First-principles data

LDA predicts that TiPdPb in F-43m has a second-order elastic constant C44 of 51.03 GPa, a Poisson's ratio νH in the Hill approximation of 0.350, a polycrystalline longitudinal sound velocity of 4.328 km s⁻¹, a polycrystalline transverse sound velocity of 2.079 km s⁻¹ and a Debye temperature from elastic constants of 258.4 K.
PBEsol gives CuIn3P2Te2 in P-4m2 a second-order elastic constant C44 of 33.76 GPa, a Poisson's ratio νH in the Hill approximation of 0.310, a polycrystalline longitudinal sound velocity of 4.080 km s⁻¹, a polycrystalline transverse sound velocity of 2.141 km s⁻¹ and a Debye temperature from elastic constants of 236.3 K.
PET-OMat-S (machine-learned potential) predicts that Nb₃Co₂Al₃ in P-62m has a second-order elastic constant C44 of 38.02 GPa, a Poisson's ratio νH in the Hill approximation of 0.376, a polycrystalline longitudinal sound velocity of 5.749 km s⁻¹, a polycrystalline transverse sound velocity of 2.562 km s⁻¹ and a Debye temperature from elastic constants of 344.8 K.
HSEsol gives Sc₃Sn in Pm-3m a second-order elastic constant C44 of 43.61 GPa, a Poisson's ratio νH in the Hill approximation of 0.414, a polycrystalline longitudinal sound velocity of 4.442 km s⁻¹, a polycrystalline transverse sound velocity of 1.705 km s⁻¹ and a Debye temperature from elastic constants of 204.2 K.
EAM (force field) predicts that Ni7Al2 in P-3m1 has a second-order elastic constant C44 of 29.91 GPa, a Poisson's ratio νH in the Hill approximation of 0.382, a polycrystalline longitudinal sound velocity of 4.703 km s⁻¹, a polycrystalline transverse sound velocity of 2.059 km s⁻¹ and a Debye temperature from elastic constants of 300.7 K.
r2SCAN predicts that In₅GaP₃Sb₃ in P3m1 has a second-order elastic constant C44 of 24.47 GPa, a Poisson's ratio νH in the Hill approximation of 0.283, an empirical Vickers hardness estimate of 4.207 GPa, a polycrystalline longitudinal sound velocity of 4.201 km s⁻¹, a polycrystalline transverse sound velocity of 2.312 km s⁻¹ and a Debye temperature from elastic constants of 249.0 K.
MACE-MPA-0 (machine-learned potential) predicts that AgSO4 in I-4 (remark: doubtful: it relaxed to a cell whose proportions differ from the given one's by over 8%) has a second-order elastic constant C44 of 11.81 GPa, a Poisson's ratio νH in the Hill approximation of 0.209, a polycrystalline longitudinal sound velocity of 2.966 km s⁻¹, a polycrystalline transverse sound velocity of 1.798 km s⁻¹ and a Debye temperature from elastic constants of 236.0 K.
SevenNet-l3i5 (machine-learned potential) gives YAlCO in R-3m a second-order elastic constant C44 of 91.16 GPa, a Poisson's ratio νH in the Hill approximation of 0.257, a polycrystalline longitudinal sound velocity of 7.963 km s⁻¹, a polycrystalline transverse sound velocity of 4.553 km s⁻¹ and a Debye temperature from elastic constants of 632.1 K.